- WC-type RuB, calculated at 300 K: r²SCAN 50% thermal conductivity accumulation frequency 173 cm-1, 90% thermal conductivity accumulation frequency 240 cm-1
- Y₃Ni₂Ge₃ (Cmcm, No. 63): r²SCAN electron–phonon mass-enhancement parameter λ 0.28, share of the total EPC constant due to the three lowest-frequency phonon branches 10 %, superconducting critical temperature Tc 0.00 K, Tc^aniso 0.00 K, renormalized Sommerfeld coefficient γ0(1 + λep) 7.2 mJ/(K² mol of formula units), electronic density of states N(EF) for both spin directions 0.30 per eV per atom
- safflorite (CoAs₂) (Pnnm, No. 58): r²SCAN with spin–orbit coupling (remark: The undoped crystal's own electrons and holes change the coefficient by 10 μV/K or more up to 10²¹ per cm³ at 300 K, up to 10²¹ at 600 K and up to 10²¹ at 900 K, and the second set's often at heavier doping and lower temperature too. Those values, of which some even have their sign reversed, hang on the overlap, and on giving electrons and holes the same relaxation time. r2SCAN can close a real gap. HSE06 gives these bands no gap) intrinsic carrier concentration at 300 K 8.5e+21 cm⁻³, intrinsic carrier concentration at 600 K 8.5e+21 cm⁻³, intrinsic carrier concentration at 900 K 8.5e+21 cm⁻³
- YbMgGa4 (P-6m2), holes: HSE06 with spin–orbit coupling thermopower at 300 K for a doping level of 1e+18 cm⁻³ -10 uV/K, thermopower at 300 K for a doping level of 1e+19 cm⁻³ -10 uV/K, thermopower at 300 K for a doping level of 1e+20 cm⁻³ -10 uV/K, thermopower at 300 K for a doping level of 1e+21 cm⁻³ -4 uV/K